Compound	Functional	Remark	Result	experiment
hexagonal Ru (10-10) deposited on monoclinic ZnWO<sub>4</sub> (010)	r2SCAN+rVV10 with HSE06 band edges	this method failed a lab check: a barrier's change between two metals on one substrate	electron barrier 0.637 eV; hole barrier 3.71 eV	-
P63/mmc CrSb(10-10) on P-4m2 Si3Ge(210) [diamond structure (310)]	r2SCAN+rVV10 with HSE06 band edges	this method failed a lab check: a barrier's change between two metals on one substrate	electron barrier 0.499 eV; hole barrier 0.326 eV	-
hexagonal NiSb (10-11) deposited on monoclinic Al<sub>2</sub>O<sub>3</sub> (100)	r2SCAN+rVV10 with HSE06 band edges	this method failed a lab check: a barrier's change between two metals on one substrate	electron barrier 2.60 eV; hole barrier 4.04 eV	-
R-3m Sb(01-15) on P21/c As2Se3(010)	r2SCAN+rVV10 with HSE06 band edges	this method failed a lab check: a barrier's change between two metals on one substrate	electron barrier 0.659 eV; hole barrier 1.31 eV	-
orthorhombic Cu<sub>2</sub>GeTe<sub>3</sub> (010) deposited on trigonal La<sub>2</sub>O<sub>3</sub> (0001)	r2SCAN+rVV10 with HSE06 band edges	this method failed a lab check: a barrier's change between two metals on one substrate	electron barrier 2.80 eV; hole barrier 2.48 eV	-
InAs (110)/TiSi<sub>2</sub> interface	r2SCAN with HSE06 band edges	this method failed a lab check: a barrier's change between two contacts on one III–V crystal; this method failed a lab check: a barrier's change between two nitrides or other such compounds on Si or Ge	electron barrier -0.401 eV; hole barrier 0.650 eV	-
P4/mbm V3B2(100) on I4/mmm SnF4(001)	r2SCAN+rVV10 with HSE06 band edges	this method failed a lab check: a barrier's change between two metals on one substrate	electron barrier -0.175 eV; hole barrier 5.72 eV	-
Pm-3m HoTl(100) on Fm-3m MgO(100)	r2SCAN+rVV10 with HSE06 band edges	this method failed a lab check: a barrier's change between two metals on one substrate; 4f levels left out	electron barrier 1.47 eV; hole barrier 5.22 eV	-
cubic LaH<sub>2</sub> (111) deposited on rhombohedral CuAlO<sub>2</sub> (01-12)	r2SCAN+rVV10 with HSE06 band edges	this method failed a lab check: a barrier's change between two metals on one substrate	electron barrier 0.574 eV; hole barrier 2.92 eV	-
fcc Cu (111) deposited on monoclinic Ga<sub>2</sub>Se<sub>3</sub> (010), lattice match 2	r2SCAN+rVV10 with HSE06 band edges	this method failed a lab check: a barrier's change between two metals on one substrate	electron barrier 0.803 eV; hole barrier 1.25 eV	-
fcc Cu (111) deposited on rhombohedral KLuS<sub>2</sub> (10-14)	r2SCAN+rVV10 with HSE06 band edges	this method failed a lab check: a barrier's change between two metals on one substrate	electron barrier 0.891 eV; hole barrier 2.39 eV	-
rhombohedral Ni<sub>3</sub>Se<sub>2</sub> (10-11) deposited on cubic BaZrO<sub>3</sub> (100)	r2SCAN+rVV10 with HSE06 band edges	this method failed a lab check: a barrier's change between two metals on one substrate	electron barrier 1.60 eV; hole barrier 3.08 eV	-
TiO<sub>2</sub> (101) (anatase structure)/Cu (001) interface	r2SCAN+rVV10 with HSE06 band edges	-	electron barrier 0.155 eV	-
Ge (001)/Ag interface	r2SCAN with HSE06 band edges	-	electron barrier 0.701 eV; hole barrier -0.0481 eV	Ag on Ge: Schottky barrier for electrons 0.54 eV (300 K, n-type, highest reported value)
hexagonal NbN (10-10) deposited on cubic BP (100)	r2SCAN+rVV10 with HSE06 band edges	this method failed a lab check: a barrier's change between two metals on one substrate	electron barrier 1.30 eV; hole barrier 0.652 eV	-
InAs (001)/LaSi<sub>2</sub> interface	r2SCAN with HSE06 band edges	this method failed a lab check: a barrier's change between two contacts on one III–V crystal; this method failed a lab check: a barrier's change between two nitrides or other such compounds on Si or Ge	electron barrier -0.624 eV; hole barrier 0.873 eV	-